With HSE, we obtain for NiAuIn (space group F-43m) a B0 of 107 GPa.

Calculations on Mo6AgNi (space group Pm-3) with GGA-PBEsol yield a B0 of 255 GPa.

Calculations on NbTa2VC2 (space group Pm) with PET-OMAD-S (machine-learned potential) yield a B0 of 217 GPa.

With MACE-MPA-0 (machine-learned potential), we obtain for Cs2Pd2CoS4 (space group Fmmm) a B0 of 14 GPa.

Calculations on MgYPt2 (space group Fm-3m) with PET-MAD-S 1.6 (machine-learned potential) yield a B0 of 99 GPa.

Calculations on PtZnGa (space group P-62m) with PET-OMat-S (machine-learned potential) yield a B0 of 119 GPa.

Calculations on CdGaSbS (space group R3m) with GGA-PBEsol yield a B0 of 56 GPa.

With PET-MAD-S 1.6 (machine-learned potential), we obtain for MgZrIn6 (space group P4/mmm) a B0 of 55 GPa.